Computed values

cubic HfP in Fm3̄m by PBE → bulk modulus B0 147 GPa
trigonal MgCdZn₂O₄ in P3m1, biaxially strained by -1.5% in the (0001) plane by HSE06@PBE → theoretical direct band gap 1.807 eV
HfNF in F-43m by r2SCAN+D3(BJ)-ATM (remark: doubtful: it includes the strain energy of another functional's geometry) → formation energy -2.64 eV per atom
triclinic GeSSe in P1 by PBE+D3(BJ) → me* 0.75 m_e
trigonal InGa₂PAs₂ in P3m1 by PET-OMat-S (machine-learned potential) → modulus of rigidity (Hill average) 32.88 GPa, E_VRH 82.84 GPa, elastic tensor component C11 103.5 GPa, elastic tensor component C12 33.92 GPa, elastic tensor component C13 30.09 GPa, elastic tensor component C33 122.5 GPa
BePS₃, freestanding sheet by PBE → ionisation energy 6.00 eV
orthorhombic TeF₄ in P2₁2₁2₁ by HSE06@PBE → theoretical direct band gap 5.229 eV
rhombohedral CdBe₄S₅ in R3m by BLYP → me* 0.62 m_e
cubic TiNbCl₆ in Fm3̄m by RPBE → Poisson's ratio (Voigt–Reuss–Hill average) 0.278, longitudinal sound speed in the polycrystalline material 5.720 km/s, isotropic aggregate VS 3.174 km/s, θD from the mean sound velocity 343.7 K
tetragonal RuNiAl₃ in I4mm by PET-OMat-S (machine-learned potential) → mean atomic volume 13.3 Å³/atom
Sc3InAl2N6 in Cm, +1.5% biaxial strain in the (001) plane by PBE (remark: doubtful) → hole effective mass (harmonic mean over directions) 0.639 m_e
monoclinic SnSi₃C₄ in Cm by r2SCAN (remark: doubtful: it includes the strain energy of another functional's geometry) → formation energy 0.03 eV per atom
theophrastite (H₂NiO₂), input structure in space group C2/m by r2SCAN+rVV10 → formation energy -1.15 eV per atom; vs measured: formation enthalpy -129.1 kcal/mol (298 K, EMF and calorimetry)
monoclinic TaPO₅ in C2/c by r2SCAN → theoretical energy gap 4.14 eV
monoclinic WFeB₈ in C2/m by PBE → formation energy -0.11 eV per atom
trigonal Sn₂CGe in P3m1 by PBE → DOS within ~0.2 eV of EF 0.234 states/eV per atom